r2SCAN predicts that ScHf4NbSi4 (Pm) (remark: 49% if the elements aren't told apart) has a share of the equilibrium shape on its main form of face of 15.8 %.
r2SCAN gives orthorhombic NbFeBe (Imma) (remark: 57% if the elements aren't told apart) a share of the equilibrium shape on its main form of face of 22 %.
r2SCAN+rVV10 gives orthorhombic Li<sub>10</sub>BaMg<sub>2</sub> (Fmmm) (remark: 20% if the elements aren't told apart) a share of the equilibrium shape on its main form of face of 14 %.
r2SCAN+rVV10 predicts that tetragonal Ac<sub>4</sub>GeSe<sub>3</sub> (I4/mmm) (remark: 87% if the elements aren't told apart) has a share of the equilibrium shape on its main form of face of 56 %.
r2SCAN gives LiSc2O3 (Cmmm) (remark: 81% if the elements aren't told apart) a share of the equilibrium shape on its main form of face of 34 %.
r2SCAN predicts that tetragonal CaHf<sub>4</sub>N<sub>5</sub> (I4/m) (remark: 95% if the elements aren't told apart) has a share of the equilibrium shape on its main form of face of 59 %.
r2SCAN gives monoclinic Hf<sub>2</sub>CuP (P2<sub>1</sub>/m) (remark: 61% if the elements aren't told apart) a share of the equilibrium shape on its main form of face of 31 %.
r2SCAN predicts that trigonal Fe<sub>3</sub>GaSi<sub>2</sub> (P-3m1) (remark: 99% if the elements aren't told apart) has a share of the equilibrium shape on its main form of face of 50 %.
r2SCAN+rVV10 predicts that orthorhombic Sc<sub>5</sub>Sb<sub>4</sub>Se (Immm) (remark: 100% if the elements aren't told apart) has a share of the equilibrium shape on its main form of face of 67 %.
r2SCAN predicts that HfTiN2 (P4/mmm) (remark: 99% if the elements aren't told apart) has a share of the equilibrium shape on its main form of face of 67 %.
r2SCAN gives tetragonal ScMnRh<sub>2</sub> (P4/mmm) (remark: 50% if the elements aren't told apart) a share of the equilibrium shape on its main form of face of 30 %.
r2SCAN gives rhombohedral Ti<sub>5</sub>Re<sub>4</sub>Zn (R-3m) (remark: 41% if the elements aren't told apart) a share of the equilibrium shape on its main form of face of 25.9 %.
r2SCAN+rVV10 gives orthorhombic Pr<sub>4</sub>SbSe<sub>3</sub> (Cmmm) (remark: 100% if the elements aren't told apart) a share of the equilibrium shape on its main form of face of 67 %.
r2SCAN predicts that orthorhombic V<sub>12</sub>IrGe<sub>3</sub> (Pmmm) (remark: 51% if the elements aren't told apart) has a share of the equilibrium shape on its main form of face of 18 %.
r2SCAN gives tetragonal Nd<sub>4</sub>InSe<sub>3</sub> (I4/mmm) (remark: 100% if the elements aren't told apart) a share of the equilibrium shape on its main form of face of 68 %.
r2SCAN predicts that orthorhombic Mo<sub>2</sub>Cr (Cmcm) (remark: 56% if the elements aren't told apart) has a share of the equilibrium shape on its main form of face of 35 %.
r2SCAN gives orthorhombic Ti<sub>2</sub>TaC<sub>3</sub> (Pnma) (remark: 100% if the elements aren't told apart) a share of the equilibrium shape on its main form of face of 67 %.
r2SCAN predicts that rhombohedral Ta<sub>4</sub>Tc (R-3m) (remark: 60% if the elements aren't told apart) has a share of the equilibrium shape on its main form of face of 32 %.
r2SCAN predicts that tetragonal Nd<sub>4</sub>GeSe<sub>3</sub> (I4/mmm) (remark: 98% if the elements aren't told apart) has a share of the equilibrium shape on its main form of face of 66 %.
r2SCAN+rVV10 predicts that orthorhombic Mn<sub>5</sub>Co<sub>3</sub> (Cmmm) (remark: 44% if the elements aren't told apart) has a share of the equilibrium shape on its main form of face of 28 %.
r2SCAN gives tetragonal HgCd<sub>4</sub>O<sub>5</sub> (I4/m) (remark: 99% if the elements aren't told apart) a share of the equilibrium shape on its main form of face of 67 %.
r2SCAN predicts that rhombohedral Mn<sub>3</sub>Co<sub>4</sub>Si (R-3m) (remark: 38% if the elements aren't told apart) has a share of the equilibrium shape on its main form of face of 32 %.
r2SCAN predicts that trigonal Nb<sub>4</sub>W<sub>2</sub>Mo<sub>3</sub> (P-3m1) (remark: 64% if the elements aren't told apart) has a share of the equilibrium shape on its main form of face of 34 %.
r2SCAN+rVV10 gives tetragonal ScZrN<sub>2</sub> (P4/mmm) (remark: 100% if the elements aren't told apart) a share of the equilibrium shape on its main form of face of 67 %.